DFT results

According to PBEsol, the band of the symmetric C-H stretch of CH3 bonded to Si (3 modes per cell) at the reacting site before the step O-H* + HfCl4 → O-HfCl3* + HCl on α-cristobalite SiO2(101) with 2.4 OSiMe3 and 2.4 OH per nm² (1.6 nm² cell) (remark: such values missed their lab check in r2SCAN+rVV10; one of several forms of this termination) has an intensity-weighted centroid of the harmonic frequencies of 2951 cm^-1.
At the rev-vdW-DF2 level, the band of the scissor of SiH2 bonded to Cl and Ge (one mode per cell) at the reacting site after the step SiH2Cl2(g) → SiH2Cl* + Cl* (at two bonded surface atoms (bare Si and bare Ge)) on otherwise H-covered Si(110) (1.3 nm² cell) (remark: the product may have lower forms) shows a harmonic vibrational wavenumber ν̃ of 893 cm^-1.
At the rev-vdW-DF2 level, the band of the Hf-O stretch of O bonded to two Al and Hf (mixed with the Al-O stretch of O bonded to two Al and Hf; one mode per cell) at the reacting site after the step O-H* + HfI4 → O-HfI3* + HI on hydroxylated α-Al2O3(0001), with 15.3 bridging OH per nm² (1.4 nm² cell) (remark: such values missed their lab check in r2SCAN+rVV10; the product may have lower forms) shows a harmonic vibrational wavenumber ν̃ of 748 cm^-1.
At the RPBE at r2SCAN's lattice level, Zn on Ga's site next to interstitial F in wurtzite GaN (P63mc) (charge -1, Cs symmetry, local vibrational mode: the 3rd highest of 6, mostly of atoms other than the defect's F) (remark: may lie within the host's longitudinal optical band) shows an ω_harm of 744 cm^-1.
According to r2SCAN+rVV10, a gain peak (mostly the bend of OH bonded to Mo) in the infrared difference spectrum (after less before, reacting groups only, field normal to the surface, 20 cm-1 line width) of the step O-MoO2Cl* + H2O → O-MoO2(OH)* + HCl (earlier: MoO2Cl2 binds at O-H and loses Cl as HCl) on a-InGaZnO4 with 6.9 surface OH sites per nm² (1.2 nm² surface cell) (remark: such values missed their lab check in r2SCAN+rVV10; one small patch, and a learned potential made the glass; the product may have lower forms) has a harmonic vibrational wavenumber ν̃ of 1149 cm^-1.
According to PBEsol, the band of the W-F stretch of F bonded to W (one mode per cell) at the reacting site after the step WF4* → WF3* + F* (earlier: WF6 dissociates at its bond to F, then the fragment gives F to the face) on uncovered (0001) face of ruthenium (1.0 nm² surface cell) (remark: such values missed their lab check in r2SCAN+rVV10; the product may have lower forms) has a harmonic vibrational wavenumber ν̃ of 637 cm^-1.
At the PBEsol level, the band of the rock of CH3 bonded to N (mixed with the antisymmetric N-C stretch of CH3 bonded to N; the 2nd highest in wavenumber of 3 such; 2 modes per cell) at the reacting site after the step N-H* + HfCp(NMe2)3 → N-Hf(C5H5)(NMe2)2* + HNMe2 on β-Si3N4(0001) functionalized with NH2 at 6.0/nm² and NH at 6.0/nm² (1.5 nm² surface cell) (remark: such values missed their lab check in r2SCAN+rVV10; the product may have lower forms) shows an intensity-weighted centroid of the harmonic frequencies of 1104 cm^-1.
At the HSE06 at r2SCAN's lattice level, B_Si–O_i in 4H-SiC (P6_3mc, No. 186) (4H polytype, charge 0, C1 but nearly Cs symmetry, local vibrational mode: the 2nd highest of 3) shows an ω_harm of 1056 cm^-1.